formula & symmetry & system & method & result \\
\hline
wurtzite AsIn & - & - & HSE06 with spin–orbit coupling & undoped carriers of each sign (300 K) 8.5e+14 per cm³; undoped carriers of each sign (600 K) 1e+17 per cm³; undoped carriers of each sign (900 K) 7.1e+17 per cm³ \\
OSr2Te & P4/nmm & 600 K & r²SCAN+rVV10 & lattice thermal conductivity 2.2 W/(m K); isotopically pure lattice thermal conductivity 2.2 W/(m K); lattice thermal conductivity in 100 nm grains 1.9 W/(m K); lattice thermal diffusivity 1.4 mm²/s; isochoric heat capacity 1.52 MJ/(m³ K); heat capacity weighted anharmonic linewidth percent of frequency 4.8 \\